Calculated properties

DFT-PBEsol run on Nb2WCN2 in Amm2, +3% shear strain between [010] and [001] finished: min. optical phonon freq. at Γ (imag. as negative) = 157.7 cm⁻¹
MS1 run on TiMo₂AlN₄ in P3m1, #156 (remark: doubtful: it includes the strain energy of another functional's geometry) finished: formation energy per atom = -0.71 eV atom⁻¹
HSE06+BSE run on zircon-type ScVO₄ finished: lowest direct exciton binding energy = 0.548 eV, n at 589 nm including e–h interaction = 2.315
r2SCAN+rVV10 run on ordered TiS₀.₂₅Te₁.₇₅ in P3m1, #156 finished: bulk modulus K = 33 GPa